Crystal & Method & Remark & κ$_{AF}$ at 300 K [W m-1 K-1] & Heat diffusivity at 300 K [mm²/s] \\
\hline
Sb$_{21}$Se$_{79}$ glass & r2SCAN+rVV10 & a learned potential made the glass; this method failed its lab check; its conductivities tend to be low & 0.144 & 0.110 \\
amorphous In79Zn11Al10 oxide & r2SCAN+rVV10 & a learned potential made the glass; this method failed its lab check; its conductivities tend to be low & 0.773 & 0.307 \\
(SiO$_2$)$_{0.663}$(GeO$_2$)$_{0.284}$(Na$_2$O)$_{0.053}$ glass & r2SCAN+rVV10 & a learned potential made the glass; this method failed its lab check; its conductivities tend to be low & 0.724 & 0.403 \\
(In$_2$O$_3$)$_{0.504}$(MgO)$_{0.286}$(WO$_3$)$_{0.211}$ glass & r2SCAN+rVV10 & a learned potential made the glass; this method failed its lab check; its conductivities tend to be low & 0.747 & 0.302 \\
amorphous GeTe6 & r2SCAN+rVV10 & a learned potential made the glass; this method failed its lab check; its conductivities tend to be low & 0.131 & 0.116 \\
amorphous In80W20 oxide & r2SCAN+rVV10 & a learned potential made the glass; this method failed its lab check; its conductivities tend to be low & 0.655 & 0.279 \\
Si$_{0.85}$Al$_{0.15}$O$_{0.733}$N$_{0.794}$ glass & r2SCAN+rVV10 & a learned potential made the glass; this method failed its lab check; its conductivities tend to be low & 1.25 & 0.611 \\
amorphous Ta59Y22Al19 oxide & r2SCAN+rVV10 & a learned potential made the glass; this method failed its lab check; its conductivities tend to be low & 0.730 & 0.319 \\
(In$_2$O$_3$)$_{0.537}$(SnO$_2$)$_{0.374}$(Al$_2$O$_3$)$_{0.089}$ glass & r2SCAN+rVV10 & a learned potential made the glass; this method failed its lab check; its conductivities tend to be low & 0.771 & 0.315 \\
As$_{14}$Te$_{86}$ glass & r2SCAN+rVV10 & a learned potential made the glass; this method failed its lab check; its conductivities tend to be low & 0.136 & 0.119 \\
amorphous La41Si40Zr19 oxide & r2SCAN+rVV10 & a learned potential made the glass; this method failed its lab check; its conductivities tend to be low & 0.657 & 0.311 \\
amorphous B46Si31Zr23 oxide & r2SCAN+rVV10 & a learned potential made the glass; this method failed its lab check; its conductivities tend to be low & 0.639 & 0.340 \\
amorphous In55Zn26W19 oxide & r2SCAN+rVV10 & a learned potential made the glass; this method failed its lab check; its conductivities tend to be low & 0.692 & 0.283 \\
amorphous In64Zn23W13 oxide & r2SCAN+rVV10 & a learned potential made the glass; this method failed its lab check; its conductivities tend to be low & 0.731 & 0.294 \\
Ge$_{30}$Te$_{38}$Se$_{32}$ glass & r2SCAN+rVV10 & a learned potential made the glass; this method failed its lab check; its conductivities tend to be low & 0.132 & 0.108 \\
amorphous Sb18Se82 & r2SCAN+rVV10 & a learned potential made the glass; this method failed its lab check; its conductivities tend to be low & 0.139 & 0.108 \\
amorphous Sb39Se40Te21 & r2SCAN+rVV10 & a learned potential made the glass; this method failed its lab check; its conductivities tend to be low & 0.174 & 0.139 \\
(Ta$_2$O$_5$)$_{0.315}$(Al$_2$O$_3$)$_{0.298}$(ZrO$_2$)$_{0.387}$ glass & r2SCAN+rVV10 & a learned potential made the glass; this method failed its lab check; its conductivities tend to be low & 0.825 & 0.350 \\
amorphous Sn57Si29W14 oxide & r2SCAN+rVV10 & a learned potential made the glass; this method failed its lab check; its conductivities tend to be low & 0.562 & 0.272 \\
Si$_8$C$_{63}$N$_7$H$_{22}$ glass (at.%, 1.987 g/cm3) & r2SCAN+rVV10 & a learned potential made the glass; this method failed its lab check; its conductivities tend to be low & 1.02 & 0.593 \\
amorphous Si54Al31P15 oxide & r2SCAN+rVV10 & a learned potential made the glass; this method failed its lab check; its conductivities tend to be low & 0.905 & 0.518 \\
(HfO$_2$)$_{0.742}$(Y$_2$O$_3$)$_{0.195}$(Ta$_2$O$_5$)$_{0.063}$ glass & r2SCAN+rVV10 & a learned potential made the glass; this method failed its lab check; its conductivities tend to be low & 0.839 & 0.337 \\
amorphous Si79H21 at 2.191 g/cm³ & r2SCAN+rVV10 & a learned potential made the glass; this method failed its lab check; its conductivities tend to be low & 0.623 & 0.360 \\
(La$_2$O$_3$)$_{0.329}$(HfO$_2$)$_{0.571}$(Sc$_2$O$_3$)$_{0.1}$ glass & r2SCAN+rVV10 & a learned potential made the glass; this method failed its lab check; its conductivities tend to be low & 0.772 & 0.334 \\
amorphous C93H7 at 2.508 g/cm³ & r2SCAN+rVV10 & a learned potential made the glass; this method failed its lab check; its conductivities tend to be low & 1.84 & 0.970 \\
amorphous Si68Ca32 oxynitride with 54% N & r2SCAN+rVV10 & a learned potential made the glass; this method failed its lab check; its conductivities tend to be low & 0.978 & 0.478 \\
amorphous Zr57Si26Hf17 oxide & r2SCAN+rVV10 & a learned potential made the glass; this method failed its lab check; its conductivities tend to be low & 0.856 & 0.362 \\
(La$_2$O$_3$)$_{0.45}$(Bi$_2$O$_3$)$_{0.351}$(HfO$_2$)$_{0.198}$ glass & r2SCAN+rVV10 & a learned potential made the glass; this method failed its lab check; its conductivities tend to be low & 0.610 & 0.299 \\
(ZrO$_2$)$_{0.93}$(HfO$_2$)$_{0.07}$ glass & r2SCAN+rVV10 & a learned potential made the glass; this method failed its lab check; its conductivities tend to be low & 1.04 & 0.407 \\
(ZnO)$_{0.864}$(In$_2$O$_3$)$_{0.136}$ glass & r2SCAN+rVV10 & a learned potential made the glass; this method failed its lab check; its conductivities tend to be low & 0.796 & 0.293 \\
(HfO$_2$)$_{0.765}$(Nb$_2$O$_5$)$_{0.235}$ glass & r2SCAN+rVV10 & a learned potential made the glass; this method failed its lab check; its conductivities tend to be low & 0.786 & 0.328 \\
Ge$_{25}$Te$_{27}$S$_{48}$ glass & r2SCAN+rVV10 & a learned potential made the glass; this method failed its lab check; its conductivities tend to be low & 0.150 & 0.123 \\